Simulation summary

At the DFT-r2SCAN level, the (10-11) Ra2Pb(AsO4)2 surface (space group R-3m) shows an ionization potential (IP) of 5.13 eV.
At the DFT-r2SCAN level, the (10-1) CaLaAl3O7 surface (space group P2_1) shows an ionization potential (IP) of 6.20 eV.
At the DFT-r2SCAN level, the (10-1) NaTaN2 surface (space group P2/c) shows an ionization potential (IP) of 4.33 eV.
According to DFT-r2SCAN, the (001) LiNdTiO4 surface (space group P4/nmm) (remark: 4f levels left out) has an ionization potential (IP) of 4.84 eV.
According to DFT-r2SCAN, the (120) surface of Hg4CdSe5 (space group I-4) has an ionization potential (IP) of 5.57 eV.
According to DFT-r2SCAN, the (001) LiBeP surface (space group P4/nmm) has an ionization potential (IP) of 3.22 eV.
At the r²SCAN+rVV10 level, the (001) surface of MgHg3Te4 (space group I-42m) shows an ionization potential (IP) of 5.52 eV.
At the DFT-r2SCAN level, the (11-20) Ba24Zr5ReO36 surface (space group P-3) shows an ionization potential (IP) of 1.62 eV.
According to r²SCAN+rVV10, the (100) surface of BaGaAlS4 (space group P4/nbm) has an ionization potential (IP) of 6.50 eV.
At the DFT-r2SCAN level, the (100) surface of K3AsSe3 (space group P213) shows an ionization potential (IP) of 4.18 eV.
At the DFT-r2SCAN level, the (100) surface of BiRhSe (space group P213) shows an ionization potential (IP) of 4.68 eV.
At the DFT-r2SCAN level, the (100) RbBePO4 surface (space group Pna2_1) shows an ionization potential (IP) of 5.67 eV.
At the DFT-r2SCAN level, the (010) Ba2Ta2O7 surface (space group Cmcm) shows an ionization potential (IP) of 7.08 eV.
At the DFT-r2SCAN level, the (20-1) Zn3Al2Te6 surface (space group C2) shows an ionization potential (IP) of 5.36 eV.
According to r²SCAN+rVV10, the (0001) h-GaTe surface has an ionization potential (IP) of 5.15 eV. In experiments on GaTe (C2/m), the ionisation energy is 4.95 eV.
According to r²SCAN+rVV10, the (010) surface of NaCu2NbS4 (space group Ama2) has an ionization potential (IP) of 5.21 eV.